Calculated properties

organosilicate glass (SiCOH) with CH3/Si = 1 (Si<sub>22</sub>C<sub>22</sub>O<sub>33</sub>H<sub>66</sub> model), one Xe atom, at one cell's bottleneck, centred 0.87 Å from the nearest atom of the undisturbed glass, closest contact Xe to H 2.90 Å, at the transition state | r²SCAN+rVV10 (remark: the glass is a bond-switching model; a lower path may be missing) | harmonic wavenumber of the guest with the glass held still (highest mode) 80 cm-1 | harmonic wavenumber of the guest with the glass held still (2nd highest mode) 70 cm-1